ωB97M-V//PBE0-D3(BJ) gives gaseous CrCp2 (remark: a ground state's spin is unsure) a ground-state multiplicity of 3.
LDA predicts that perovskite SrHfO3:Ca (6 Ca_Sr per 8 f.u.) (single stress-free SQS, space group P21/m, pseudocubic axes a ≤ b ≤ c, single-domain response at 0 K and constant strain) (remark: the same calculation in r2SCAN+rVV10 missed its lab check) has a mean static relative permittivity of 28.4, an a-axis static dielectric constant of 35.5, a static dielectric constant along b of 26.4 and a static dielectric tensor component εcc of 23.2.
RPBE//rev-vdW-DF2 gives splitting of adsorbed cyclo[CH(SiCl3)CHCHCHCH] into adsorbed Cp and adsorbed SiCl3 on the Si-terminated (111) facet of CoSi2 (remark: the reactant is unbound in this method, so this means little) an activation barrier relative to the adsorbed reactant of 1.77 eV.
r²SCAN gives S on O's site in rutile TiO2 (space group P42/mnm) a Bader charge of the S atom in charge state +6 of 2.63 e and a Bader charge of the S atom in charge state 0 of -0.85 e.
r2SCAN-D4//ωB97X-D3(BJ) gives the gas-phase dissociation SnCl4(PMe3) → SnCl3(PMe3) + Cl (remark: not checked against measurements) a bond strength (BDE, 0 K) of 3.31 eV.
transition-state theory on RPBE with r2SCAN+rVV10's prefactor predicts that a single adsorbed Ir atom on Ir(111) surface-alloyed with Au to 25% of the top layer (remark: not checked against measurements; the added element's arrangement is assumed) has a site-to-site jump frequency per path along the easiest direction at 25 °C of 2.5e-11 s⁻¹, a site-to-site jump frequency per path along the easiest direction at 100 °C of 1.1e-06 s⁻¹, a site-to-site jump frequency per path along the easiest direction at 250 °C of 0.20 s⁻¹ and a site-to-site jump frequency per path along the easiest direction at 400 °C of 170 s⁻¹.
r2SCAN+rVV10 gives a shorted capacitor of wurtzite Al0.67Sc0.33N (0001) between V-ended VN(111) electrodes (8 cation planes thick, ordered alloy with zigzag chains of the rarer cation, rock-salt VN strained to fit the film, abrupt single-domain model, planes counted from the interface that the polarization points away from) (remark: not checked against measurements; an electrode reconstructed) a layer-resolved density of states at EF for cation layer 7 of 0.0093 per eV per cation and a layer-resolved density of states at EF for cation layer 8 of 0.038 per eV per cation.
ωB97M-V/SMD//B3LYP-D4 predicts that the aqueous cleavage of the Si-Si bond of Si(SiH3)2(OH)-SiH3 (a cluster model of silicon) by F⁻ (1 further explicit water, etchant at 1 mol/L, associative path) (remark: this method missed its lab check; with so few waters the separated reactants lie too high, so the etchant seems too reactive) has a ΔGRC relative to isolated reactants (T = 25 °C) of -11.2 kJ mol⁻¹, a free energy of the Si–F bond-forming transition state TS1 relative to the isolated reactants at 25 °C of 1.3 kJ mol⁻¹, a relative free energy ΔG of the adduct IM1 at 25 °C (separated reactants taken as zero) of -4.4 kJ mol⁻¹, a Gibbs free energy of TS2 (Si–Si bond cleavage) relative to the separated reactants at 25 °C of 19.1 kJ mol⁻¹, a second-intermediate free energy referenced to the free reactants (bond broken, entering group bonded to the centre, 25 °C) of 11.0 kJ mol⁻¹ and a relative Gibbs energy of the post-reaction complex (25 °C, separated reactants as zero) of -85.0 kJ mol⁻¹.
r²SCAN predicts that an unsupported (110) film with a thickness of 0.43 nm, made of Mo3 Si1 (space group Pm-3n, No. 223) (5-atomic-layer slab with two Si-terminated surfaces) has a relaxed interlayer distance between layers 1 and 2 from the top of 0.507 angstrom, a relaxed interlayer distance between layers 2 and 3 from the top of 0.955 angstrom and a relaxed interlayer distance between layers 3 and 4 from the top of 0.955 angstrom.
B3LYP-D4/C-PCM gives the first transition state in the aqueous cleavage of the Si-N bond of SiH(NH2)2-NHSiH3 (a cluster model of hydrogen-rich nitride or polysilazane) by acid hydrolysis with H3O⁺ (3 further explicit waters, etchant at 1 mol/L, associative path; at this point: Si-O forms) a d(Si–N) for the bond to the leaving group of 1.703 angstrom, an abs(ν_imag) of 40 cm-1, a r(Si–O, forming) of 2.630 angstrom and an angle between the forming bond and the leaving-group bond of 85 degrees.
transition-state theory on r2SCAN+rVV10 predicts that the reaction AlEt3 → AlEt2* + Et* (AlEt3 = triethylaluminium) at a full inhibitor layer of aniline (bound by aniline → C6H6N* + ½ H2; 2.0 per nm²) on bare W(110) (1.48 nm² cell, gas at 10 Pa) (remark: not checked against measurements; with estimated vibrations) has an Arrhenius activation energy at 250 °C, relative to the adsorbed state of 0.43 eV, a log10 of the attempt frequency for reaction from the adsorbed state in s⁻¹ at 250 °C of 13.0, a log10 of the rate constant from the adsorbed state in s⁻¹ at 250 °C of 8.9, a log kb (base 10, backward reaction, s⁻¹) at 250 °C of 1.2 and a log10 of the reaction probability per surface collision at 250 °C of 0.0.
PBE0-D3(BJ) on r2SCAN+rVV10 geometries predicts that the reaction Si-CH3 + HBr → Si-Br + CH4 of one molecule with one Si-CH3 bond in hydrogenated a-SiCN containing 39 atom % H (Si36N22C28H54 supercell) (single typical site: bond length 1.87 Å, Si under attack with 1 H and 3 C neighbors, departing C with 3 H and 1 Si neighbors at 105°, 113° and 114° to the bond) (remark: barely checked against measurements; the glass is a bond-switching model; probably about 0.2 eV too low, to judge by coupled cluster on molecules; a higher saddle may lie on the way) has an ETS (vs. free gas + empty glass) of 0.94 eV and a transition-state energy above the molecule's lowest state beside the bond of 1.16 eV.
scalar-relativistic r2SCAN predicts that an isolated pair of neutral Cu atoms (lowest electronic state found, the interaction energy over the bare nuclei's repulsion) (remark: not checked against measurements) has a φ(r = 0.6 Å) of 0.0340, a φ(r = 0.7 Å) of 0.0235, a φ(r = 0.8 Å) of 0.0161, a φ(r = 0.9 Å) of 0.0108, a φ(r = 1 Å) of 0.00723 and a φ(r = 1.1 Å) of 0.00484.
PBEsol gives tetragonal (P42/nmc) ZrO2 doped with Ge on 3.12% of the cation sites, plus uncompensated vacancies on 1.56% of the O sites (fully relaxed, single Zr31GeO63 SQS) (remark: the same calculation in r2SCAN+rVV10 missed its lab check) an energy difference from the polar Pca2_1 phase, E − E(Pca2_1) of 9.5 meV per formula unit.
r2SCAN with HSE06 band edges predicts that the point defect P_Sr in cubic perovskite SrTiO3 (remark: the host's gap is unsure) has a transition level ε(+/3+) measured from the VBM of 2.48 eV and a transition level ε(+/3+) measured down from the CBM of 0.85 eV.
optB88-vdW//r2SCAN+rVV10 gives an inhibitor layer of aniline (bound by aniline + OH* → C6H6N* + H2O) on a-Ta2O5 with a surface OH coverage of 4.7 per nm² (lateral cell area: 1.27 nm²) (remark: r2SCAN+rVV10 missed its lab check on layers' densities and losses; one patch of a glass that a learned potential made; the full layer is unfavourable at 200 °C and 100 Pa; the slab has a lower form) a saturation packing density, limited by available sites or by a loss of over 0.5 eV in energy gain relative to the first molecule of 3.9 molecules per nm².
rev-vdW-DF2 predicts that the dissociation of adsorbed SiH2I2 into adsorbed SiHI2 and H on Ni/Si-terminated NiSi(010) (b < a < c setting) (remark: not checked against measurements; a bond is so stretched that an adsorbate may be little more than its pieces) has a reaction energy for separately adsorbed reactants and products of -0.71 eV.
RPBE//rev-vdW-DF2 predicts that the elementary step CH3C(CH)O* + * → CH3CCH* + O* on Mo(110) has an activation barrier relative to the adsorbed reactant of 0.18 eV.
PBEsol gives Rh_2/β-Mo2N(001) (bare surface) (lowest-energy structure found, unreacted with the surface) (remark: the same calculation in r2SCAN+rVV10 missed its lab check; rests on an intact structure that is metastable against reacting with the surface) a cluster binding energy per atom vs. separated adatoms on the surface (positive = bound) of -0.31 eV, a detachment energy of one atom to an isolated adatom of -0.61 eV, an E/atom above the bulk metal of 0.97 eV and a cluster binding energy per atom with respect to atoms in vacuum (> 0 if bound) of 5.70 eV.
HSE06 gives an added O atom (bonded to 2 Si at 1.63 Å with an angle of 135°; 1.9 Å into the amorphous SiO2 from the interface) at an N dangling bond (backed by two Si) with O in place of the N (charge 0; 1.9 Å into the amorphous SiO2 from the interface) in a stack of nitrided Si(001)/SiO2 stack (remark: one small model of the interface) a net charge on O from ground-state IAO population analysis of -0.92 e.
PBEsol ΔSCF on r2SCAN geometries gives a W atom (bonded to 1 O at 2.17 Å and 10 W at 2.68 to 3.21 Å; bonded to the added O; 4.4 Å into the electrode from the electrode's outer plane) at interstitial O (3.5 Å into the electrode from the electrode's outer plane) in a stack of W(110)/m-HfO2(010)/W(110) (+5.6 O/nm²) (remark: atoms' shifts narrowly missed their lab check; one small model of the interface) a W 4f BE shift vs. the same atom without the defect of 0.26 eV, a W 4f binding-energy shift excluding final-state screening, vs. the same atom with no defect of 0.35 eV and a contribution of final-state screening to the tungsten 4f XPS shift compared with the same atom without the defect of -0.09 eV.
r2SCAN+rVV10 predicts that the etch step SOCl2(g) → Cl (on 1 Si) + SOCl (on 1 N and 1 Si) (SOCl2 breaking its S-Cl bond) on β-Si3N4(0001) surface without terminating groups (periodic slab with a lateral area of 1.50 nm²) (remark: the surface is metastable, as it has a lower form; charges from the smooth valence density) has a Σq_Bader (gas-derived atoms, products adsorbed) of -0.51 e.
LAK on r2SCAN geometries predicts that an O atom (neighbours Ga at 1.90 Å (which has 4 O), Ga at 1.95 Å (4 O), Zn at 2.09 Å (4 O), In at 2.31 Å (4 O); 2.86 Å from the defect) at an O vacancy (charge +2; the missing O was bonded to 1 In and 2 Ga; nearest metals In at 2.1 Å, Ga at 2.6 Å, Ga at 2.6 Å, In at 3.3 Å and Zn at 3.4 Å) in reduced-density amorphous InGaZnO4 (ρ = 5.53 g cm⁻³) (remark: such values missed their lab check; a learned potential made the glass; the sign means little, as η is near 1) has a ¹⁷O quadrupolar coupling constant C_Q of -2.18 MHz and an EFG tensor asymmetry of 0.97.
RPBE ΔSCF on r2SCAN+rVV10 geometries gives a surface Ru atom (bonded to 6 Al and 4 Ru, and to F of the adsorbate; level with the adsorbate-free surface's top heavy atom) beside reacted ClF3 (split into Cl (on Al and Ru), F (on Al and Ru) and 2 × F (on Al)) on RuAl(110) (clean surface) (θ = 1.00 nm⁻²) (remark: its lab check passed, but had no case like this; its calibration, in a metal, may not carry over; other products may be lower) a Ru 3d5/2 core-electron binding energy (CEBE) from EF on a scale anchored to one measured line of 278.52 eV.
r2SCAN+rVV10 predicts that the etch step (*Ge)2GeCl2 + Cl(g) → (*Ge)GeCl3 + *Ge• (Cl• breaking the Ge-Ge back bond; once the site has reacted with 1 Cl2) on Ge(100)-(2×1), with one Cl on each dimer atom (1.28 nm² cell) (remark: includes the strain of a crowded layer; the path was followed in a higher electronic state; without the halogen atom's spin-orbit coupling) has a reaction ZPE change, ΔZPE_rxn (product minus separated reactants) of 0.03 eV.
PBE0-D3(BJ)//ωB97X-D3(BJ) gives the gas-phase dissociative ionization e⁻ + Si(CH2tBu)Cl3 → SiCl3 + CH2tBu⁺ (rearranged) + 2 e⁻ (remark: not checked against measurements) a thermochemical threshold Eth(0 K) of 10.12 eV.
PBE0-D3(BJ)//ωB97X-D3(BJ) predicts that the gas-phase dissociative ionization e⁻ + Ir(C5Me5)(CO)2 → Ir(CO)2⁺ + C5Me5 + 2 e⁻ (remark: not checked against measurements; a ground state's spin is unsure) has a thermochemical threshold Eth(0 K) of 12.60 eV.
r2SCAN+rVV10 gives wurtzite AlN with 8.33% In on the cation sublattice ((0001) layer biaxially strained by -2%, one Al44In4N48 quasirandom cell, no configurational averaging) a cell volume divided by the number of cation sites of 20.86 Å3, a c/a axial ratio of 1.656, an average internal structural parameter u of 0.3756 and a mean in-plane stress (tensile positive) of -10.0 GPa.
HSE06 predicts that As1 La1 N1 Ni2 (space group Cmcm, No. 63) (r2SCAN-relaxed structure, a < c < b) has an areal ballistic conductance for transport normal to the (001) plane of 0.535 ×10¹⁵ S/m², an areal ballistic conductance for transport normal to the (100) plane of 0.526 ×10¹⁵ S/m², an areal ballistic conductance for transport normal to the (010) plane of 0.292 ×10¹⁵ S/m², an areal ballistic conductance for transport normal to the (110) plane of 0.517 ×10¹⁵ S/m², an areal ballistic conductance for transport normal to the (101) plane of 0.514 ×10¹⁵ S/m² and an areal ballistic conductance for transport normal to the (011) plane of 0.498 ×10¹⁵ S/m².
r2SCAN+rVV10 gives MoCl5 adsorbed on a full inhibitor layer of ethanol (bound by EtOH → C2H5O* + ½ H2; 5.7 per nm²) on clean (0001) surface of ruthenium (lateral cell area: 1.57 nm²) (remark: it binds more strongly between the inhibitors; the adsorbed precursor is ionized, so this holds only at about one per cell) a shortest Cl–H distance between the molecule and an inhibitor (Cl in the molecule, H in the inhibitor) of 2.74 angstrom, a vertical distance of the precursor's Mo above the undisturbed layer's highest heavy atom of 2.3 angstrom and a q_Bader of the adsorbed molecule of -0.78 e.
ωB97M-V//ωB97X-D3(BJ) gives gaseous AlCl2(OiPr) (name: dichloro(isopropoxo)aluminium) an O 2p AO contribution to the ionized MO (vertical ionization) of 49 %, a C 2p AO contribution to the ionized MO (vertical ionization) of 21 %, a H 1s AO contribution to the ionized MO (vertical ionization) of 16 %, a Cl 3p AO contribution to the ionized MO (vertical ionization) of 10 % and a r_rms of the orbital vacated on vertical ionisation of 1.8 angstrom.
LAK ΔSCF on r2SCAN geometries gives an In atom (with a share of the trapped electrons; neighbours O at 2.10, 2.10 and 2.13 Å; nearest metal Ga at 2.59 Å; 1.78 Å from the defect) at an O vacancy (charge 0; the missing O was bonded to 2 In and 1 Ga; nearest metals Ga at 1.5 Å, In at 1.8 Å, Zn at 3.2 Å, In at 3.3 Å and Zn at 3.4 Å) in non-crystalline In–Ga–Zn oxide with [In]:[Ga]:[Zn] = 5:1:6 (remark: not checked against measurements; a learned potential made the glass; includes a lasting rearrangement of the glass) an In 3d core-level binding energy shift relative to the In average in the defect-free film of -0.58 eV.